Computed values

1L-PtS2 on polar 1L α-In2Se3 ((2×2)/(√3×√3)R30° supercell, polar layer strained to match, polarization pointing toward PtS2 on its tetrahedral side) was studied in r2SCAN+rVV10 (remark: not checked against measurements), where its valence band maximum relative to the vacuum above (at 0.50 of the way from Γ to K in the supercell's folded zone) equals -5.522 eV, its share of the valence band maximum on layer 1 from the bottom equals 100 %, its share of the valence band maximum on layer 2 from the bottom equals 0.00 %, its conduction band minimum relative to the vacuum above (at 0.92 of the way from Γ to M in the supercell's folded zone) equals -4.639 eV, its share of the conduction band minimum on layer 1 from the bottom equals 2 % and its share of the conduction band minimum on layer 2 from the bottom equals 98 %.
a stack of α-In2Se3 (fourfold side down), α-In2Se3 (fourfold side up) and α-In2Se3 (fourfold side down) (bottom to top) in AbBcA BaCcB CaAbC stacking (site letters run upward through the stack, cations lowercase and anions uppercase) was studied in r2SCAN+rVV10 (remark: not checked against measurements), where its valence band maximum relative to the vacuum above (at 0.30 of the way from Γ to M) equals -6.652 eV, its share of the valence band maximum on layer 1 from the bottom equals 56 %, its share of the valence band maximum on layer 2 from the bottom equals 44 %, its share of the valence band maximum on layer 3 from the bottom equals 0.00 %, its conduction band minimum relative to the vacuum above (at Γ) equals -5.802 eV and its share of the conduction band minimum on layer 1 from the bottom equals 13 %.
Within optB86b-vdW, the WSSe/MoSe2 bilayer (AbA CaC stacking, top layer ordered S-W-Se from the interface outward) (stacking notation starts at the bottom, capitals mark anions, common in-plane lattice imposed on the layers) (remark: not checked against measurements) is found to have a valence band maximum relative to the vacuum above of -4.685 eV and a conduction band minimum relative to the vacuum above of -3.607 eV.
Within rev-vdW-DF2, a 5-layer stack of BN in Ab Ca Ab Ba Ab stacking (site letters run upward through the stack, cations lowercase and anions uppercase) (remark: not checked against measurements) is found to have a valence band maximum relative to the vacuum above of -5.947 eV and a conduction band minimum relative to the vacuum above of -1.798 eV.